compound & space group & case & theory & result \\
\hline
InGaGe$_2$Te & #74 & - & r²SCAN+rVV10 & theoretical bandgap energy 0.00 eV \\
MnTiO3F & Cc & - & r²SCAN+U & shear modulus 80 GPa; E-modulus 210 GPa \\
EuTa2S6 & Pbcn & - & r2SCAN & E$_{form}$ -1.35 eV per atom \\
HfTiN$_2$ & #166 & - & r²SCAN+DMFT at 600 K, paramagnetic & m*/m$_{DFT}$ from DMFT 1.20; DMFT Sommerfeld coefficient C$_{el}$/T per formula unit 4.2 mJ/(mol K²); maximum DMFT instantaneous local moment √⟨m_z²⟩ 1.44 μB; largest long-time local moment (z component, paramagnetic DMFT) 0.10 μB; DMFT-calculated electronic gap of the paramagnet 0.0 eV \\
K$_3$OsNb$_2$O$_9$ & #123 & - & HSE06 & theoretical bandgap energy 1.81 eV \\
ordered CuTe$_{0.2}$S$_{0.8}$ & #164 & - & r²SCAN+rVV10 & magnetic moment 0.00 μB/atom \\
CsRbK4P2 & R-3m & - & LAK & E$_{form}$ -0.32 eV per atom \\
Ti$_2$NbAl$_2$ & #11 & - & r2SCAN & crystallographic density D$_x$ 4.89 g/cm³; energy above the lowest-energy combination of other phases 16 meV atom⁻¹; E$_{coh}$ 4.98 eV per atom; total DOS at the Fermi energy 0.44 per eV per atom \\
Cd$_2$Ti$_4$N$_3$ & #166 & - & r2SCAN & E$_{form}$ -1.37 eV per atom \\
Cs$_2$BaTe$_2$ & #72 & (110) surface plane & r²SCAN+rVV10 & specific surface energy 0.29 J/m2 \\
vanadium digermanide & #180 & double counting: fixed, bands: pbesol, kelvin: 600 & PBEsol+DMFT at 600 K with a fixed double counting & magnetic-ion share of the DMFT DOS at the gap edge where that share is smaller (0 if gapless or if a wide band sets the gap) 0.00 % \\
Ti$_2$Co$_3$RhIn$_2$ & #224 & - & r2SCAN & largest atom-resolved magnetic moment 1.52 μB; volume magnetization μ$_{0M}$ 0.00 T; magnitude of the spin polarization at the Fermi level 0.00 %; magnetic energy difference ΔE = E$_{other}$ − E$_{FM}$ (lowest-energy other order) -71 meV per magnetic atom \\